We ran HISS+SOC on Cl4FrK3 (Cmmm, no. 65) (remark: doubtful) and found that its directionally averaged hole effective mass (harmonic mean) is 1.865 m₀. When AuPtRhZr (Pmmm, no. 47) is calculated with GGA-PBEsol, the density of states within about 0.2 eV of the Fermi energy is 0.113 states/eV per atom, the Hill-averaged shear modulus GH is 104.8 GPa, the Young's modulus E in the Hill approximation is 272.1 GPa, the Poisson's ratio (Voigt–Reuss–Hill average) is 0.298, the longitudinal wave speed cL in a polycrystal is 4.898 km s⁻¹ and the transverse elastic wave velocity in the polycrystal is 2.629 km s⁻¹. We ran r2SCAN meta-GGA on In2SnBi2 (C2/m) (+0.5% biaxial strain in the (100) plane) (remark: without LO-TO splitting) and found that its highest optical phonon frequency at Γ is 112 cm-1. We ran r2SCAN meta-GGA on AsNSr6 (C2/m, no. 12) (-3% strain along [100], no Poisson relaxation) and found that its lowest optical phonon frequency at Γ (imaginary shown as negative) is 52.07 cm-1. As measured, Ca2O4Sn (Pbam) has a band gap of 5.05 eV. We ran DD-r2SCANH on Ca2O4Sn (Pbam, no. 55) and found that its theoretical Eg (direct) is 5.844 eV. When AlMo4Ti5 (P4/mmm, no. 123) is calculated with r2SCAN meta-GGA, the crystal density is 6.811 g/cm3, the mean distance to the closest neighbouring atom is 2.714 angstrom, the lattice parameter along the a axis is 3.195 angstrom, the unit-cell edge length c is 15.52 angstrom and the average of the 8 shortest interatomic distances from the Mo site is 2.728 angstrom. When P4Ru6Zr (P-6m2, no. 187) is calculated with r2SCAN meta-GGA, the cell volume per atom is 14 Å³ per atom. When Al3PdTi2 (R-3m, no. 166) (constrained to the Zr2PdAl3 lattice) is calculated with WC, the density of states within about 0.2 eV of the Fermi energy is 0.815 states/eV per atom, the spin polarization ratio near the Fermi energy is -7.75 % and the maximum spin magnetic moment on a single atom is 0.577 μB. We ran GGA-PBEsol on Mg2PbSiSb4 (I-4) (-1.6% biaxial strain in the (001) plane) and found that its strain energy Es is 2.409 meV per atom and its average in-plane stress (σxx + σyy)/2 (tensile > 0) is -0.747 GPa. When OSc6 (P-31m, no. 162) is calculated with HSE06 hybrid DFT (remark: without LO-TO splitting), the highest optical phonon frequency at Γ is 340 cm-1. We ran PBEsol+DMFT on Ti2GeN (R-3m) and found that its long-time d-shell moment in the paramagnet (maximum over sites) is 0.131 μB, its largest instantaneous d-shell magnetic moment is 1.558 μB and its quasi-particle mass in units of the bare band mass is 1.199. We ran HSE06+D3(BJ) on Pd2PtS5Te (Cm, no. 8) and found that its E_form is -0.4 eV atom⁻¹.